Simulation summary

## monoclinic TiSb3P [Pm], uniaxially strained by +2% along [010]
PBEsol+DMFT results
largest long-lived d-shell local moment in the paramagnetic state: 0.332 μ_B
maximum equal-time d-shell moment: 1.668 μ_B
quasi-particle mass in units of the bare band mass: 1.214

## tetragonal BaMn2Ge2 [I4/mmm]
PBEsol+DMFT results
largest long-lived d-shell local moment in the paramagnetic state: 2.484 μ_B
maximum equal-time d-shell moment: 2.964 μ_B

## RbMnSb [P4/nmm]
PBEsol+DMFT results
largest long-lived d-shell local moment in the paramagnetic state: 4.681 μ_B
maximum equal-time d-shell moment: 4.716 μ_B

## CrGeO4 [P-421m]
PBEsol+DMFT results
largest long-lived d-shell local moment in the paramagnetic state: 1.992 μ_B
maximum equal-time d-shell moment: 2.361 μ_B